First-principles data

crystal, symmetry, system, method, result
hexagonal TiCo6Ge6, P6/mmm, -1.5% [0001] uniaxial strain, PBEsol, "average DOS within approximately ±0.4 eV of the Fermi level 0.740 states/eV per atom; E_strain 3.072 meV per atom; σ (uniaxial, tension positive) -5.492 GPa"
orthorhombic Sn2Si4C3Ge3, Pmm2, +1% biaxial strain parallel to (010), TPSS, average DOS within approximately ±0.4 eV of the Fermi level 0.046 states/eV per atom
Mn2Co21B6, Fm-3m, -, PBEsol, average DOS within approximately ±0.4 eV of the Fermi level 1.226 states/eV per atom; spin polarization near E_F -19.63 %; largest single-site spin moment (m_max) 2.333 Bohr magnetons
cubic YB6, Pm-3m, -, PBEsol+SOC, average DOS within approximately ±0.4 eV of the Fermi level 0.124 states/eV per atom
Y5O7, C2/m, +4.5% uniaxial strain along [010], HISS, "average DOS within approximately ±0.4 eV of the Fermi level 0.131 states/eV per atom; E_strain 21.36 meV per atom; σ (uniaxial, tension positive) 11.03 GPa"
rhombohedral Ta3In2Te6, R32, at the lattice parameters of Ta3In2Se6, PBEsol, average DOS within approximately ±0.4 eV of the Fermi level 0.447 states/eV per atom
tetragonal PtPd2Sn, P4/mmm, -, PBEsol, average DOS within approximately ±0.4 eV of the Fermi level 0.357 states/eV per atom
rhombohedral GeSi4C2, R3m, +1.5% biaxial strain parallel to (0001), r2SCAN, average DOS within approximately ±0.4 eV of the Fermi level 0.141 states/eV per atom; mean in-plane normal stress in the tension-positive convention 2.935 GPa